Calculated properties

The reaction N-H* + ScCp3 → N-Sc(C5H5)2* + CpH (first ligand exchange) on NH2/NH-terminated β-Si3N4(0001) (6.0 and 6.0 nm⁻², respectively) (periodic cell with a 1.50 nm² cross section) was studied in r²SCAN+rVV10 (remark: not checked against measurements), where its reaction energy with reactants and products at infinite separation equals 0.11 eV, its ΔE_rxn (separated reactants → separated products, best site found) equals 0.03 eV, its ΔE (separated reactants → adsorbed products, before desorption) equals -0.27 eV and its volatile by-product desorption energy equals 0.38 eV.

Within DD-PBE0 on HSE06 geometries, Ni on Hf's site in HfSiO4 in I41/amd (charge -2, spin 1, about C2v symmetry, nucleus: Si with 4 O at 1.61 to 1.63 Å, 2.71 Å from the atom with the most spin) (remark: the isotropic part lacks core polarization) is found to have an isotropic ²⁹Si hyperfine parameter A_iso of 1.76 MHz and a ²⁹Si dipolar hyperfine coupling T (A∥ = a_iso + 2T) of -0.68 MHz.

An O atom (bonded to 2 Si at 1.61 to 1.65 Å with an angle of 143°; 4.2 Å from the defect's centre; 0.6 Å into the amorphous SiO2 from the Si0.75Ge0.25/SiO2 interface at the channel's upper face) at a Si vacancy with added H (charge -1; 2.6 Å into the Si0.75Ge0.25 from the Si0.75Ge0.25/SiO2 interface at the channel's upper face) in a stack of HfO2/SiO2 on Si0.75Ge0.25(001) strained to Si was studied in PBEsol ΔSCF on HSE06 geometries (remark: atoms' shifts narrowly missed their lab check; one small model of the interface; the alloy is an ordered stand-in), where its O 1s binding energy shift with respect to the same atom without the defect equals -0.17 eV, its O 1s chemical shift due to initial-state effects, relative to the same atom in the defect-free system equals -0.06 eV and its final-state relaxation contribution to the O 1s BE shift vs. the same atom with no defect equals -0.11 eV.

Brittle cleavage along a (0001) sheet of Pb solutes occupying Ru lattice sites in Ru in P63/mmc (1 Pb per 4 primitive in-plane unit cells (planar density 3.95 × 10¹⁴ cm⁻²), electrically neutral cell, fracture plane between layers initially 2.13 Å apart) was studied in PBEsol on rescaled r²SCAN geometries (remark: not checked against measurements; may be of another magnetic state), where its Griffith work of fracture after relaxation (both fracture surfaces together) equals 3.85 J/m2.

Within DFT-LDA, wurtzite ZnS with 33.3% Mg on the cation sublattice (stress-free, one Zn32Mg16S48 SQS, homogeneous ferroelectric reversal along the path through the layered-hexagonal nonpolar reference) is found to have a P_s along c (ΔP/2) of 62.7 μC/cm².

the Rh(Me-amd)(CO)2·CH3OH reactant complex preceding gas-phase oxidative addition to give RhH(Me-amd)(CH3O)(CO)2 (singlet; Me-amd: N,N'-dimethylacetamidinate) was studied in ωB97M-V//ωB97X-D3(BJ) (remark: not checked against measurements), where its H_rel (298 K, separated reactants as zero) equals -24.4 kJ mol⁻¹.

Within r2SCAN meta-GGA, a Zn atom (neighbours O at 1.96, 2.03, 2.09, 2.19 and 2.42 Å; nearest metal Zn at 2.79 Å) in amorphous gallium zinc oxide with an atomic Ga:Zn ratio of 1:2 (no defects, quench #7) (remark: not checked against measurements; a learned potential made the glass) is found to have an initial-state contribution to the Zn 1s binding energy shift from the average over Zn atoms in the defect-free film of 0.20 eV.

An O atom (bonded to 2 Ga and 1 Zn; 2.58 Å from the defect) at an O vacancy (charge +2; the missing O was bonded to 1 In, 1 Ga and 2 Zn; nearest metals Zn at 2.2 Å, Zn at 2.4 Å, Ga at 2.5 Å, In at 2.6 Å and Ga at 3.5 Å) in InGaZnO4 in the amorphous phase was studied in r2SCAN meta-GGA (remark: such values missed their lab check; a learned potential made the glass), where its ¹⁷O C_Q equals 3.88 MHz and its asymmetry parameter of the nuclear quadrupole interaction equals 0.59.

Cleavage on the (100) plane of CaF2 in Fm-3m (fluorite-type structure, with a stepped cut in a cell of 3.84 × 7.69 Å) was studied in r2SCAN meta-GGA (remark: not checked against measurements; may depend on the slab's thickness), where its relaxed W_sep (two-surface total, lowest-energy r2SCAN geometry found) equals 1.907 J/m2.

An O atom (bonded to 1 In, 1 Ga and 1 Zn at 1.84 to 2.15 Å) in amorphous In-Ga-Zn oxide (In:Ga:Zn = 3:2:1) (defect-free, quenched sample 7) was studied in HSE06 on r²SCAN geometries (remark: such values missed their lab check; a learned potential made the glass), where its ¹⁷O C_Q equals 4.28 MHz.

the product complex of the gas-phase ligand exchange ScBr3 + TiCl4 → ScBr2Cl + TiBrCl3 (singlet) was studied in PBE0-D3(BJ)//ωB97X-D3(BJ) (remark: not checked against measurements), where its H_rel (298 K, separated reactants as zero) equals -80.2 kJ mol⁻¹.

The ligand transfer F* + BF2Cl → Cl* + BF3, which hands Cl to a top Si atom (originally bonded to 3 O and 1 F) on α-cristobalite SiO2(101) with 4.9 F per nm² (1.63 nm² cell) was studied in RPBE//r²SCAN+rVV10 (remark: not checked against measurements), where its adsorption energy of the unreacted molecule (negative = exothermic) equals 0.16 eV, its ΔE (separated reactants → separated products) equals -0.03 eV, its reaction energy before product desorption, relative to the separated reactants equals 0.11 eV and its ΔE_des of the gaseous product equals -0.15 eV.

Within optB88-vdW on rev-vdW-DF2 geometries, an ordered monolayer of the carboxylic acid C5H10O2 (R-COOH → RCOO* + H*, R = butyl, H* on a surface anion) on bare tetragonal SrTiO3(001), SrO-ended (remark: this kind of calculation missed its lab check) is found to have a surface coverage giving the lowest energy per molecule, out of 3.3 and 4.95 of 3.30 molecules/nm².

The etch step F2(g) → F (on a further Si) + F (on the site's neighbour Ge and a further Ge), with the surface's Ge-Ge parted (the first reaction of F2 near the Si-Ge back bond of (*Ge)2(*GeF)SiF) on dimerized Si0.5Ge0.5(100)-(2×1) with all dimer atoms singly capped by fluorine (at a site with one Si that starts bonded to F at 1.59, Ge at 2.38, Ge at 2.39 and Ge at 2.46 Å, 1.22 nm² cell) was studied in r²SCAN+rVV10 (remark: its k-points omit Γ, so the gap may be too wide; one random arrangement of the alloy), where its slab HOMO energy vs. vacuum before the reaction step equals -7.05 eV and its position of the slab's lowest empty level prior to reaction, with the vacuum level set to zero equals -5.64 eV.

A Ga atom (in C2H6GaO3; bonded to O and C, and to 2 O of the surface) of the adsorbed product of the step O-GaMe2* + O3 → O-GaMe(OOOMe)* (earlier: GaMe3 binds at O-H and loses Me as CH4) on hydroxylated β-Ga2O3(010), with 5.8 terminal OH and 5.8 bridging OH per nm² (coverage 0.73 per nm²) was studied in PBEsol ΔSCF on r²SCAN+rVV10 geometries (remark: its lab check passed, but had no case like this; its calibration, in a metal, may not carry over; the product may have lower forms), where its E_B(Ga 2p3/2) (adsorbate-free surface E_vac = 0, calibrated to one experimental line) equals 1122.73 eV.

Within DFT-LDA, layered hexagonal Zn0.67Mg0.33O (layers constrained to be planar) doped with 8.33% Na on the cation sublattice and charge-compensated by 4.17% vacancies on the O sublattice (stress-free, Zn28Mg16Na4O46 SQS supercell, one configuration) (remark: not checked against measurements) is found to have an energy relative to the wurtzite phase of 39.0 meV per formula unit.

One impact of a neutral 25 eV Kr atom on HfO2(-111) (monoclinic, clean surface) (θ_i = 0°, aimed at a spot 0.1 Å from the highest-lying Hf atom, trajectory line 1.69 Å from O lying at the top and 0.10 Å from Hf lying 0.9 Å below the top, T = 0 K, depth counted down from the host's highest atom, negative above it) was studied in r²SCAN molecular dynamics (remark: one trajectory, not a mean), where its projectile depth after 1.3 fs equals -3.65 Å, its projectile depth after 9.8 fs equals -3.00 Å, its projectile depth after 18.4 fs equals -2.35 Å, its projectile depth after 27 fs equals -1.71 Å, its projectile depth after 35.7 fs equals -1.09 Å and its projectile depth after 43.3 fs equals -0.73 Å.

the reaction MoH2Cp2* + O* → MoH2(Cp)* + cyclo[CH(O)CHCHCHCH]* on Mo(110) precovered with 6.8 O per nm² (simulation cell of 1.75 nm² in the surface plane) was studied in rev-vdW-DF2 (remark: the barrier may be far too high, as the path may not begin at the reactant's lowest pose; the barrier may be too low, as DFT didn't follow the whole path; DFT didn't follow the whole path), where its d_TS(C-O), forming bond equals 1.82 Å, its magnitude of the TS imaginary frequency with the slab atoms held fixed equals 443 1/cm and its zero-point energy correction to the forward activation energy equals 0.01 eV.

A surface Zr atom (bonded to 6 O and H; 1.4 Å below the adsorbate-free surface's top heavy atom) beside intact adsorbed SiHMe3 on bare monoclinic ZrO2(-111) (coverage 0.75 per nm²) was studied in HSE06 ΔSCF on r²SCAN+rVV10 geometries (remark: its lab check passed, but had no case like this; at best metastable, as a reacted form is lower; less sure for a transition metal in a compound), where its E_B(Zr 3d5/2) − E_B(substrate Zr 3d5/2) equals 0.00 eV.

Within ωB97M-V/SMD//B3LYP-D4 with no outer waters, the aqueous conversion of [Co(HSO4)(H2O)5]²⁺ (octahedral, singlet, ligand bound by 1 sulfuryl O, protonated at sulfuryl O) to [Co(HSO4)(H2O)5]²⁺ (octahedral, quintet, ligand bound by 1 sulfuryl O, protonated at sulfuryl O) (ligand, in any protonation state: sulfate) (remark: not checked against measurements) is found to have a standard-state Gibbs free energy change (25 °C) of 48.7 kJ mol⁻¹.

Within RPBE on rescaled rev-vdW-DF2 geometries, As in place of one Ta atom 0.9 Å below the N-terminated ε-TaN(10-11) surface (As relaxes off the site) (remark: the same calculation in rev-vdW-DF2 missed its lab check on pure metals; metastable, as a structure with a displaced host atom lies lower) is found to have a substitution energy of As for Ta (As referenced to gas-phase AsH3 minus 3/2 H2, Ta to solid Ta) of 1.75 eV and a segregation energy relative to the equivalent site 3.3 Å below the surface (negative if this site is favored) of -2.18 eV.

SiCl2N(CH3)2 adsorbed on Si-terminated HfSi(210) (axes b < c < a) was studied in r²SCAN+rVV10//rev-vdW-DF2 (remark: the same calculation in rev-vdW-DF2 missed its lab check; some starts fell apart, so it may be short-lived), where its formation energy with respect to gaseous CH4, NH3, SiH4, HCl and H2 equals -2.05 eV.

Within r2SCAN meta-GGA, Ru substituting for Cu at the coincidence interface of Al-terminated θ-CuAl2(001) with O-terminated α-quartz SiO2(0001) (one solute atom per 1.08 nm², matched at 3:5 surface cells, rotated by 15°, SiO2 strained by 3.5% and -0.4%) (remark: not checked against measurements; an idealized interface, with no sites tried inside the SiO2; the partner has distorted; the conductor would break within itself first; the fracture surfaces are metastable; the bare oxygen-rich face may have a lower form) is found to have a free surface segregation energy, bulk CuAl2 substitutional site → CuAl2 fracture surface (negative when surface-bound) of -0.43 eV.

the reaction BH3* → BH2* + H* on Rh(211) precovered with 1.7 hfac per nm² (1.78 nm² cell, hfac: hexafluoroacetylacetonate) was studied in optB88-vdW//rev-vdW-DF2 (remark: the same calculation in rev-vdW-DF2 missed its lab check on clean surfaces' barriers; the layer has a lower arrangement that the search missed; the search may have missed a lower arrangement of the layer; any barrier to entering the layer is left out), where its apparent activation energy relative to the gas-phase reactant equals -2.26 eV.